Computed values

Calculations on antiperovskite AgMn3N with r2SCAN yield a magnetic moment on the manganese atom of 3.30 μB and a magnetic moment on the nitrogen atom of -0.07 μB. When it is measured, the ordered moment is 3.1 μB (for Mn).
Calculations on InSr2BaO (space group P4/mmm) with r²SCAN+rVV10 yield a ⟨q_Bader⟩(Ba) of 1.10 e, a ⟨q_Bader⟩(Sr) of 1.30 e, a ⟨q_Bader⟩(In) of -2.16 e and a ⟨q_Bader⟩(O) of -1.54 e.
With HSE06, we obtain for IrPTe (space group Pmn2_1) a computed smallest valence-to-conduction band separation at the same k-point of 1.83 eV, a computed band gap in the presence of spin-orbit coupling of 0.82 eV and a computed lowest direct energy gap with spin–orbit effects of 1.59 eV.
With r2SCAN, we obtain for Cu3Ti3O (space group Fd-3m) a 3d orbital population per Ti atom (occupied states) of 2.9, a centre of gravity of the occupied Ti 3d states with respect to the Fermi energy of -1.92 eV, a 3d orbital population per Cu atom (occupied states) of 9.7, a centre of gravity of the occupied Cu 3d states with respect to the Fermi energy of -3.36 eV, a 2p orbital population per O atom (occupied states) of 4.9 and a centre of gravity of the occupied O 2p states with respect to the Fermi energy of -7.73 eV.
Calculations on EuO (space group Fm-3m) with r2SCAN yield a net magnetic moment μ of 3.49 μB per atom. In the lab, it shows a saturation moment per atom of 3.4 μB (NaCl type, 0 K).
With r2SCAN, we obtain for YPd4Ag (space group F-43m) a shortest Pd–Pd distance of 2.64 Å, a Pd–Ag nearest-neighbor distance of 3.10 Å and an Y–Pd nearest-neighbor distance of 3.10 Å.
With r2SCAN, we obtain for gamma-MoNa2O4 a rate of change of the band gap with pressure of -10.9 meV/GPa, a computed bandgap volume deformation potential αV of 0.40 eV, a computed direct-gap volume deformation potential aV of 0.82 eV and a bulk modulus of elasticity of 36.7 GPa.
Calculations on Ba2In7Ge (space group P-4m2) with r2SCAN yield an absorption cross section per particle volume (C_abs/V) for a small sphere immersed in water, 400 to 700 nm of 13 μm²/μm³ and an absorption cross section per particle volume (C_abs/V) for a small sphere immersed in water, 700 to 1350 nm of 4.5 μm²/μm³.
With r2SCAN, we obtain for Zn3Rh4Hf (space group R-3m) a real part ε1 of the complex permittivity for 633 nm light of 3.1 and a dielectric loss factor ε″ at 633 nm wavelength of 21.
Calculations on KAuBr4 (space group P21/c) with r²SCAN+rVV10 yield a K/G of 2.60, a compressional wave velocity of 2.19 km/s, a shear sound velocity of 1.11 km/s, an average sound velocity of 1.24 km/s, a ΘD of 117 K and a minimum lattice thermal conductivity of 0.25 W/(m K).
With r2SCAN, we obtain for In2Rh3La5 (space group I2_13) a bare intraband plasma frequency ħω_p of 1.73 eV, an energy of the lowest-lying plasmon of 11.07 eV, a solar absorptance of an opaque sample of 47 %, a T_vis of a 10 nm film of 24 % and an average interband dielectric loss factor ε″ over the 800–2500 nm band of 34.
Calculations on CuSb2F12 (space group P-1) with r²SCAN+U+rVV10 yield a Sb–F nearest-neighbor distance of 1.85 Å and a Cu–F nearest-neighbor distance of 1.90 Å.
With r2SCAN, we obtain for AlCo9V2 (space group P4/mmm) a net magnetic moment μ of 0.66 μB per atom.
Calculations on RuNa6F12 (space group P-1) with HSE06 yield a computed smallest valence-to-conduction band separation at the same k-point of 2.42 eV.
Calculations on gaspéite (NiCO3) with r²SCAN+U yield a mh* (ab plane) of 2.7 m0 and a c-axis hole effective mass of 15 m0.
With r2SCAN, we obtain for Al3FeTi3Ge2 (space group P-62m) an electric field gradient Vzz at Ti of -2.77 ×10²¹ V/m², a ηQ(Ti) of 0.27, an abs(CQ) for Ti of 16.5 MHz, a highest Ti NQR frequency of 3.52 MHz, an electric field gradient Vzz at Fe of 0.35 ×10²¹ V/m² and a ηQ(Fe) of 0.00.